* ZrO<sub>2</sub> (polar orthorhombic, No. 29) doped with La and Ta on 6.25% and 6.25% of the cation sites respectively, biaxially strained (+2%) (001) film, single Zr<sub>28</sub>La<sub>2</sub>Ta<sub>2</sub>O<sub>64</sub> SQS, coherent polarization reversal, O-crossing path through Pbcm (cation planes traversed): PBEsol (remark: not checked against measurements) energy barrier to polarisation reversal, ΔE<sub>b</sub> 139.7 meV per formula unit, energy offset of the reversed-polarization state from the starting state, without dopant migration -1.2 meV per formula unit, half the switched polarization along c 71.4 μC/cm²
* polar orthorhombic (Pca21) ZrO2 with Al on 3.12% of the cation sites and H on 1.56% of the anion sites, stress-free, one quasi-random Zr31AlO63H cell, uniform polarization reversal with the polar and spacer layers swapping roles: LDA (remark: not checked against measurements) energy barrier to polarisation reversal, ΔE<sub>b</sub> 38.5 meV per formula unit, energy offset of the reversed-polarization state from the starting state, without dopant migration 16.0 meV per formula unit, half the switched polarization along c 53.6 μC/cm²
* Hf<sub>0.75</sub>Zr<sub>0.25</sub>O<sub>2</sub>:Y (Pca2₁, 12.5% cation-site substitution, 3.12% of O sites vacant for charge balance), stress-free, one Hf<sub>21</sub>Zr<sub>7</sub>Y<sub>4</sub>O<sub>62</sub> SQS, homogeneous ferroelectric reversal along the tetragonal-mediated path: HSE06 on r2SCAN+rVV10 geometries (remark: not checked against measurements) energy barrier to polarisation reversal, ΔE<sub>b</sub> 33.4 meV per formula unit
* (Ca, Si)-codoped w-AlN with Ca on 16.7% and Si on 16.7% of cation sites, film orientation (0001), +2% biaxial strain, single quasi-random Al<sub>32</sub>Ca<sub>8</sub>Si<sub>8</sub>N<sub>48</sub> supercell, lowest unconstrained path located for switching 48 formula units: PBEsol (remark: not checked against measurements) energy barrier to polarisation reversal, ΔE<sub>b</sub> 61.2 meV per formula unit
* polar o-ZrO<sub>2</sub> with 12.5% of the cations replaced by Ce, biaxially strained (-2%) (001) film, single Zr<sub>28</sub>Ce<sub>4</sub>O<sub>64</sub> SQS, coherent polarization reversal, O-crossing path through Pbcm (cation planes traversed): r2SCAN+rVV10 (remark: not checked against measurements) energy barrier to polarisation reversal, ΔE<sub>b</sub> 118.6 meV per formula unit, energy offset of the reversed-polarization state from the starting state, without dopant migration -0.2 meV per formula unit, half the switched polarization along c 70.2 μC/cm²
* HfO<sub>2</sub>:Ca (Pca2₁, 6.25% cation-site substitution, 3.12% of O sites vacant for charge balance), film orientation (001), -2% biaxial strain, single quasi-random Hf<sub>30</sub>Ca<sub>2</sub>O<sub>62</sub> supercell, lowest unconstrained path located for switching 32 formula units: LDA (remark: not checked against measurements; the path passes a structure below both polar states) energy barrier to polarisation reversal, ΔE<sub>b</sub> 28.7 meV per formula unit
* Al-doped wurtzite Zn<sub>0.67</sub>Mg<sub>0.33</sub>O with Al on 12.5% of cation sites and charge-compensating vacancies on 6.25% of cation sites, zero stress, one Zn<sub>23</sub>Mg<sub>16</sub>Al<sub>6</sub>O<sub>48</sub> SQS supercell, coherent switching path through the planar layered-hexagonal structure: PBEsol (remark: not checked against measurements) energy barrier to polarisation reversal, ΔE<sub>b</sub> 26.4 meV per formula unit, energy offset of the reversed-polarization state from the starting state, without dopant migration -1.6 meV per formula unit
* N/Cl anion-codoped Pca21 ZrO<sub>2</sub>, N on 3.12% and Cl on 3.12% of the anion sublattice, unclamped Zr<sub>32</sub>O<sub>60</sub>N<sub>2</sub>Cl<sub>2</sub> supercell, homogeneous polarization inversion that interconverts the polar and nonpolar layers: r2SCAN+rVV10 (remark: not checked against measurements) energy barrier to polarisation reversal, ΔE<sub>b</sub> 73.9 meV per formula unit, energy offset of the reversed-polarization state from the starting state, without dopant migration 71.4 meV per formula unit, half the switched polarization along c 41.0 μC/cm²
* polar orthorhombic (Pca21) ZrO2 with Ce on 6.25% of the cation sites, (001) film at +3% biaxial strain, one quasi-random Zr30Ce2O64 cell, lowest unconstrained path found for polarization reversal in 32 formula units: LDA (remark: not checked against measurements; the path passes a structure below both polar states; its saddle is one of uniform reversal) energy barrier to polarisation reversal, ΔE<sub>b</sub> 11.6 meV per formula unit
* wurtzite Al<sub>0.67</sub>Sc<sub>0.33</sub>N in which Hf replaces 8.33% of the cations and C replaces 8.33% of the anions, zero stress, one Al<sub>28</sub>Sc<sub>16</sub>Hf<sub>4</sub>C<sub>4</sub>N<sub>44</sub> SQS supercell, coherent switching path through the planar layered-hexagonal structure: LDA (remark: not checked against measurements) energy barrier to polarisation reversal, ΔE<sub>b</sub> 34.4 meV per formula unit, energy offset of the reversed-polarization state from the starting state, without dopant migration 13.3 meV per formula unit, half the switched polarization along c 85.3 μC/cm²
* wurtzite Al<sub>0.75</sub>Sc<sub>0.25</sub>N in which Si replaces 2.08% of the cations and C replaces 2.08% of the anions, zero stress, single Al<sub>35</sub>Sc<sub>12</sub>SiCN<sub>47</sub> SQS, lowest-energy unconstrained switching path found, 48 f.u. reversed: PBEsol (remark: not checked against measurements) energy barrier to polarisation reversal, ΔE<sub>b</sub> 72.5 meV per formula unit
* HfO<sub>2</sub> (polar orthorhombic, No. 29) doped with Sc and V on 3.12% and 3.12% of the cation sites respectively, zero stress, single Hf<sub>30</sub>ScVO<sub>64</sub> SQS, lowest-energy unconstrained switching path found, 32 f.u. reversed: PBEsol (remark: not checked against measurements) energy barrier to polarisation reversal, ΔE<sub>b</sub> 49.6 meV per formula unit
* Hf<sub>0.5</sub>Zr<sub>0.5</sub>O<sub>2</sub> (polar orthorhombic, No. 29) doped with Y and P on 3.12% and 3.12% of the cation sites respectively, stress-free, one Hf<sub>15</sub>Zr<sub>15</sub>YPO<sub>64</sub> SQS, homogeneous ferroelectric reversal along the tetragonal-mediated path: PBEsol (remark: not checked against measurements; probably an upper bound) energy barrier to polarisation reversal, ΔE<sub>b</sub> 23.9 meV per formula unit
* polar o-ZrO<sub>2</sub> with 12.5% of the cations replaced by Ti, biaxially strained (-2%) (001) film, single Zr<sub>28</sub>Ti<sub>4</sub>O<sub>64</sub> SQS, coherent polarization reversal, O-crossing path through Pbcm (cation planes traversed): PBEsol (remark: not checked against measurements) energy barrier to polarisation reversal, ΔE<sub>b</sub> 87.8 meV per formula unit, energy offset of the reversed-polarization state from the starting state, without dopant migration 0.1 meV per formula unit, half the switched polarization along c 64.5 μC/cm²
* polar o-Hf<sub>0.5</sub>Zr<sub>0.5</sub>O<sub>2</sub> with 12.5% of the cations replaced by Ce, ε = -2% (biaxial), (001) film, Hf<sub>14</sub>Zr<sub>14</sub>Ce<sub>4</sub>O<sub>64</sub> SQS supercell, uniform P reversal, spacer and polar layers trading places: r2SCAN+rVV10 (remark: not checked against measurements) energy barrier to polarisation reversal, ΔE<sub>b</sub> 40.0 meV per formula unit, energy offset of the reversed-polarization state from the starting state, without dopant migration 6.9 meV per formula unit, half the switched polarization along c 53.5 μC/cm²
* (Zn, Hf)-codoped w-AlN with Zn on 8.33% and Hf on 8.33% of cation sites, film orientation (0001), -1% biaxial strain, single quasi-random Al<sub>40</sub>Zn<sub>4</sub>Hf<sub>4</sub>N<sub>48</sub> supercell, lowest unconstrained path located for switching 48 formula units: HSE06 on r2SCAN+rVV10 geometries (remark: not checked against measurements) energy barrier to polarisation reversal, ΔE<sub>b</sub> 85.9 meV per formula unit
* polar orthorhombic (Pca21) Hf0.5Zr0.5O2, (101) film at +2% biaxial strain, one quasi-random Hf16Zr16O64 cell, uniform polarization reversal through the tetragonal structure: LDA (remark: not checked against measurements; the tetragonal structure is distorted) energy barrier to polarisation reversal, ΔE<sub>b</sub> 41.1 meV per formula unit, half the switched polarization along c 51.3 μC/cm²
* wurtzite GaN doped with 33.3% Gd on the cation sites, film orientation (0001), 0% biaxial strain, single quasi-random Ga<sub>32</sub>Gd<sub>16</sub>N<sub>48</sub> supercell, lowest unconstrained path located for switching 48 formula units: r2SCAN (remark: not checked against measurements) energy barrier to polarisation reversal, ΔE<sub>b</sub> 44.0 meV per formula unit
* Hf<sub>0.5</sub>Zr<sub>0.5</sub>O<sub>2</sub> (polar orthorhombic, No. 29) doped with Mg and Ta on 3.12% and 6.25% of the cation sites respectively, σ = 0, one Zr<sub>15</sub>Hf<sub>14</sub>Ta<sub>2</sub>MgO<sub>64</sub> SQS supercell, coherent polarization reversal with polar/spacer layer exchange: r2SCAN (remark: not checked against measurements; another path to the same state is lower) energy barrier to polarisation reversal, ΔE<sub>b</sub> 58.4 meV per formula unit
* (Li, Si)-codoped w-AlN with Li on 4.17% and Si on 8.33% of cation sites, zero stress, single Al<sub>42</sub>Si<sub>4</sub>Li<sub>2</sub>N<sub>48</sub> SQS, lowest-energy unconstrained switching path found, 48 f.u. reversed: r2SCAN (remark: not checked against measurements) energy barrier to polarisation reversal, ΔE<sub>b</sub> 82.1 meV per formula unit
* wurtzite AlN with Mg on 25% of the cation sites and Ge on 25% of the cation sites, stress-free, one quasi-random Al24Mg12Ge12N48 cell, uniform polarization reversal through the layered hexagonal structure: PBEsol (remark: not checked against measurements) energy barrier to polarisation reversal, ΔE<sub>b</sub> 232.5 meV per formula unit, energy offset of the reversed-polarization state from the starting state, without dopant migration 12.5 meV per formula unit, half the switched polarization along c 129.6 μC/cm²
* Hf<sub>0.5</sub>Zr<sub>0.5</sub>O<sub>2</sub>:Zn (Pca2₁, 3.12% cation-site substitution, 1.56% of O sites vacant for charge balance), biaxially strained (0%) (001) film, single Zr<sub>16</sub>Hf<sub>15</sub>ZnO<sub>63</sub> SQS, coherent polarization reversal, O-crossing path through Pbcm (cation planes traversed): LDA (remark: not checked against measurements) energy barrier to polarisation reversal, ΔE<sub>b</sub> 143.2 meV per formula unit, energy offset of the reversed-polarization state from the starting state, without dopant migration 0.5 meV per formula unit, half the switched polarization along c 66.3 μC/cm²
* polar orthorhombic (Pca21) Hf0.75Zr0.25O2 with Sc on 6.25% of the cation sites and compensating vacancies on 1.56% of the O sites, stress-free, one quasi-random Hf23Zr7Sc2O63 cell, uniform polarization reversal through the tetragonal structure: PBEsol (remark: not checked against measurements) energy barrier to polarisation reversal, ΔE<sub>b</sub> 53.4 meV per formula unit, energy offset of the reversed-polarization state from the starting state, without dopant migration 5.5 meV per formula unit, half the switched polarization along c 50.9 μC/cm²
* HfO<sub>2</sub>:Pr (Pca2₁, 6.25% cation-site substitution, 1.56% of O sites vacant for charge balance), σ = 0, one Hf<sub>30</sub>Pr<sub>2</sub>O<sub>63</sub> SQS supercell, coherent polarization reversal with polar/spacer layer exchange: r2SCAN (remark: not checked against measurements; another path to the same state is lower) energy barrier to polarisation reversal, ΔE<sub>b</sub> 61.9 meV per formula unit
* (Ca, Zr)-codoped w-GaN with Ca on 16.7% and Zr on 16.7% of cation sites, (0001) film, +2% biaxial strain, Ga<sub>32</sub>Ca<sub>8</sub>Zr<sub>8</sub>N<sub>48</sub> SQS cell, homogeneous polarization switching via the h-BN-like structure: LDA (remark: not checked against measurements) energy barrier to polarisation reversal, ΔE<sub>b</sub> 227.9 meV per formula unit, energy offset of the reversed-polarization state from the starting state, without dopant migration -4.3 meV per formula unit, half the switched polarization along c 103.7 μC/cm²
* polar orthorhombic (Pca21) HfO2 with Sc on 12.5% of the cation sites and W on 6.25% of the cation sites, stress-free, one quasi-random Hf26Sc4W2O64 cell, uniform polarization reversal with oxygen crossing the cation planes, through Pbcm: LDA (remark: not checked against measurements) energy barrier to polarisation reversal, ΔE<sub>b</sub> 162.9 meV per formula unit, energy offset of the reversed-polarization state from the starting state, without dopant migration -1.4 meV per formula unit, half the switched polarization along c 69.9 μC/cm²
* HfO<sub>2</sub>:Sc (Pca2₁, 6.25% cation-site substitution, 1.56% of O sites vacant for charge balance), film orientation (001), biaxial strain +2%, one Hf<sub>30</sub>Sc<sub>2</sub>O<sub>63</sub> SQS, switching path: uniform, via tetragonal: HSE06 on r2SCAN+rVV10 geometries (remark: not checked against measurements; the tetragonal structure is no minimum here, so the path may pass by others) energy barrier to polarisation reversal, ΔE<sub>b</sub> 52.6 meV per formula unit
* Hf<sub>0.5</sub>Zr<sub>0.5</sub>O<sub>2</sub>:Sc (Pca2₁, 12.5% cation-site substitution, 3.12% of O sites vacant for charge balance), film orientation (001), biaxial strain 0%, one Hf<sub>14</sub>Zr<sub>14</sub>Sc<sub>4</sub>O<sub>62</sub> SQS, switching path: uniform, via tetragonal: r2SCAN+rVV10 (remark: not checked against measurements) energy barrier to polarisation reversal, ΔE<sub>b</sub> 26.4 meV per formula unit, energy offset of the reversed-polarization state from the starting state, without dopant migration 7.8 meV per formula unit, half the switched polarization along c 42.1 μC/cm²
* wurtzite AlN doped with 8.33% Y on the cation sites, film orientation (0001), +2% biaxial strain, single quasi-random Al<sub>44</sub>Y<sub>4</sub>N<sub>48</sub> supercell, lowest unconstrained path located for switching 48 formula units: HSE06 on r2SCAN+rVV10 geometries (remark: not checked against measurements) energy barrier to polarisation reversal, ΔE<sub>b</sub> 62.3 meV per formula unit
* wurtzite GaN with Li on 8.33% of the cation sites and Zr on 16.7% of the cation sites, stress-free, one quasi-random Ga36Zr8Li4N48 cell, lowest unconstrained path found for polarization reversal in 48 formula units: LDA (remark: not checked against measurements) energy barrier to polarisation reversal, ΔE<sub>b</sub> 82.4 meV per formula unit
* (Be, Sn)-codoped w-AlN with Be on 12.5% and Sn on 12.5% of cation sites, zero stress, single Al<sub>36</sub>Be<sub>6</sub>Sn<sub>6</sub>N<sub>48</sub> SQS, lowest-energy unconstrained switching path found, 48 f.u. reversed: r2SCAN (remark: not checked against measurements) energy barrier to polarisation reversal, ΔE<sub>b</sub> 68.7 meV per formula unit
* ZrO<sub>2</sub> (polar orthorhombic, No. 29) doped with Mg and W on 3.12% and 3.12% of the cation sites respectively, zero stress, single Zr<sub>30</sub>MgWO<sub>64</sub> SQS, lowest-energy unconstrained switching path found, 32 f.u. reversed: LDA (remark: not checked against measurements) energy barrier to polarisation reversal, ΔE<sub>b</sub> 22.0 meV per formula unit